We ran harmonic transition-state theory on r²SCAN+rVV10//rev-vdW-DF2 on the reaction Ru(cymene)(chd)* → Ru(chd)* + cymene* on Ru(10-15) precovered with 11.8 H per nm² (1.69 nm² cell, chd: 1,3-cyclohexadiene, cymene: p-cymene) (remark: the same calculation in rev-vdW-DF2 missed its lab check on clean surfaces' barriers; the barrier may be far too high, as the path may not begin at the reactant's lowest pose; the barrier may be far too high, as the top wasn't joined to the reactant; no saddle, as the path falls straight to the products; may be too fast, as any rise to the separated fragments isn't counted) and found that its log10 of the reactive sticking coefficient at 300 °C, neglecting site blocking by the layer is 0.0.
When the reaction H2O* → OH* + H* on Rh(211) precovered with 1.7 (MeCp) per nm² (1.78 nm² cell) is calculated with harmonic transition-state theory on optB88-vdW//rev-vdW-DF2 (remark: the same calculation in rev-vdW-DF2 missed its lab check on clean surfaces' barriers; the layer has a lower arrangement that the search missed; counts from the reactant's rearranged layer; any barrier to entering the layer is left out), the log10 of the reactive sticking coefficient at 300 °C, neglecting site blocking by the layer is -2.4.
We ran harmonic transition-state theory on optB88-vdW//rev-vdW-DF2 on the reaction MoO2Br2* → MoOBr2* + O* on Si-terminated tetragonal MoSi2(112) precovered with 16.9 Si per nm² (1.24 nm² cell) (remark: the same calculation in rev-vdW-DF2 missed its lab check on clean surfaces' barriers; the layer has a lower arrangement that the search missed; the barrier may be too high, as the path starts above the reactants' lowest state; the surface itself rearranges; counts from the reactant's rearranged layer; the top may be too high, as its layer is in a higher form than the reactant's; may be too fast, as any rise to the separated fragments isn't counted) and found that its common logarithm of the reaction probability per molecule striking the surface from the gas at 300 °C is 0.0.
When the reaction MoO2I2* → MoO2I* + I* on Mo(321) precovered with 5.4 Si per nm² (1.11 nm² cell) is calculated with harmonic transition-state theory on optB88-vdW//rev-vdW-DF2 (remark: the same calculation in rev-vdW-DF2 missed its lab check on clean surfaces' barriers; may be too fast, as any rise to the separated fragments isn't counted), the common logarithm of the reaction probability per molecule striking the surface from the gas at 300 °C is 0.0.
When decomposition of Ti(CH3)Cl3* to TiCl3* + CH3* on C54-structured TiSi2(111) with Si termination and a precoverage of 10.3 Cl/nm² (simulation cell of 1.36 nm² in the surface plane) is calculated with harmonic transition-state theory on r²SCAN+rVV10//rev-vdW-DF2 (remark: the same calculation in rev-vdW-DF2 missed its lab check on clean surfaces' barriers; the layer has a lower arrangement that the search missed; the surface itself rearranges; counts from the reactant's rearranged layer; may include a further rebuilding of the surface; may be too fast, as any rise to the separated fragments isn't counted), the log10 of the reactive sticking coefficient at 300 °C, neglecting site blocking by the layer is -11.6.
We ran harmonic transition-state theory on RPBE//rev-vdW-DF2 on the reaction Ru(tmm)(CO)3* → Ru(tmm)(CO)2* + CO* on Al-terminated RuAl(100) precovered with 14.9 Al per nm² (1.61 nm² cell, tmm: trimethylenemethane) (remark: the saddle has no imaginary mode on a rigid slab; the surface itself rearranges; the layer is metastable; may be too fast, as any rise to the separated fragments isn't counted) and found that its common logarithm of the reaction probability per molecule striking the surface from the gas at 300 °C is -10.9.
We ran harmonic transition-state theory on r²SCAN+rVV10//rev-vdW-DF2 on the reaction Cu(P(CH3)3)(acac)* → Cu(acac)* + P(CH3)3* on Al-terminated θ-CuAl2(001) precovered with 5.5 C2H5 per nm² (1.83 nm² cell, acac: acetylacetonate) (remark: the same calculation in rev-vdW-DF2 missed its lab check on clean surfaces' barriers; the surface itself rearranges; the layer rearranges into a higher form than its reference, and a lower one may exist; a lower path, on which other bonds change too, may exist; any barrier to entering the layer is left out; may be too fast, as any rise to the separated fragments isn't counted) and found that its log10 of the reactive sticking coefficient at 300 °C, neglecting site blocking by the layer is -3.7.
When the elementary step Al(CH3)3* → Al(CH3)2* + CH3* on CoAl(110) (Al/Co termination) precovered with 3.3 PF3 per nm² (simulation cell of 0.91 nm² in the surface plane) is calculated with harmonic transition-state theory on r²SCAN+rVV10//rev-vdW-DF2 (remark: the same calculation in rev-vdW-DF2 missed its lab check on clean surfaces' barriers; the energy of spin polarization is rev-vdW-DF2's; no saddle, as the path falls straight to the products; the slab's lower magnetic state isn't used; DFT didn't follow the whole path), the log10 of the reactive sticking coefficient at 300 °C, neglecting site blocking by the layer is -0.1.
When the reaction Ir(MeCp)(cod)* → Ir(MeCp)* + cod* on Ir(211) precovered with 5.5 H per nm² (1.82 nm² cell, cod: 1,5-cyclooctadiene) is calculated with harmonic transition-state theory on rev-vdW-DF2 (remark: this method missed its lab check on clean surfaces' barriers; the barrier may be far too high, as the path may not begin at the reactant's lowest pose; a lower path may have been missed; any barrier to entering the layer is left out; may be too fast, as any rise to the separated fragments isn't counted), the log10 of the reactive sticking coefficient at 300 °C, neglecting site blocking by the layer is 0.0.
We ran harmonic transition-state theory on rev-vdW-DF2 on the reaction SiH3Cl* → SiH3* + Cl* on Ni-terminated δ-Ni2Si(100) (axes b < a < c) precovered with 2.9 CH2CHCH2 per nm² (1.05 nm² cell) (remark: this method missed its lab check on clean surfaces' barriers; the barrier may be too high, as the path starts above the reactants' lowest state; the layer rearranges into a higher form than its reference, and a lower one may exist; the barrier may be too low, as DFT didn't follow the whole path) and found that its log10 of the reactive sticking coefficient at 300 °C, neglecting site blocking by the layer is -2.8.
We ran harmonic transition-state theory on rev-vdW-DF2 on the reaction Si2Cl6* → 2 SiCl3* on Si-terminated Mo3Si(110) precovered with 3.0 PF3 per nm² (1.35 nm² cell) (remark: this method missed its lab check on clean surfaces' barriers; the layer rearranges into a higher form than its reference, and a lower one may exist; any barrier to entering the layer is left out; only an estimate, as no saddle converged; may be too fast, as any rise to the separated fragments isn't counted) and found that its log10 of the reactive sticking coefficient at 300 °C, neglecting site blocking by the layer is -5.2.
When the reaction Ni(Me-amd)2* → Ni(CH3NC(CH3)NCH2)(Me-amd)* + H* on Al/Ni-terminated NiAl(110) precovered with 2.4 Me-amd per nm² (1.64 nm² cell, Me-amd: N,N'-dimethylacetamidinate) is calculated with harmonic transition-state theory on rev-vdW-DF2 (remark: this method missed its lab check on clean surfaces' barriers; any barrier to entering the layer is left out; may be too fast, as any rise to the separated fragments isn't counted), the log10 of the reactive sticking coefficient at 300 °C, neglecting site blocking by the layer is -5.7.